Computed values

[scalar-relativistic Hartree-Fock] an isolated pair of neutral Co and Hf atoms, lowest electronic state found, relative to the separate atoms (remark: not checked against measurements; lacks spin-orbit coupling, which matters here): interaction energy at a separation of 1 Å = 128.4 eV, interaction energy at a separation of 1.1 Å = 77.89 eV, interaction energy at a separation of 1.2 Å = 48.11 eV, interaction energy at a separation of 1.3 Å = 30.54 eV, interaction energy at a separation of 1.4 Å = 20.32 eV, interaction energy at a separation of 1.5 Å = 14.40 eV
[scalar-relativistic Hartree-Fock] Be–Tl pair (neutral atoms, isolated), lowest electronic state found, relative to the separated-atom limit (remark: not checked against measurements): interaction energy at a separation of 0.15 Å = 9332.8 eV, interaction energy at a separation of 0.2 Å = 5185.4 eV, interaction energy at a separation of 0.25 Å = 3212.9 eV, interaction energy at a separation of 0.3 Å = 2127.7 eV, interaction energy at a separation of 0.35 Å = 1457.6 eV, interaction energy at a separation of 0.4 Å = 1025.3 eV
[scalar-relativistic r2SCAN] Mo–Re pair (neutral atoms, isolated), lowest electronic state found, relative to the separated-atom limit (remark: not checked against measurements): interaction energy at a separation of 0.8 Å = 632.2 eV, interaction energy at a separation of 0.9 Å = 372.1 eV, interaction energy at a separation of 1 Å = 220.3 eV
[scalar-relativistic MP2] Ca–Tl pair (neutral atoms, isolated), lowest electronic state found, relative to the separated-atom limit (remark: not checked against measurements): interaction energy at a separation of 0.4 Å = 4295.6 eV, interaction energy at a separation of 0.45 Å = 3043.1 eV, interaction energy at a separation of 0.5 Å = 2220.0 eV, interaction energy at a separation of 0.6 Å = 1261.0 eV, interaction energy at a separation of 0.7 Å = 738.6 eV, interaction energy at a separation of 0.8 Å = 446.0 eV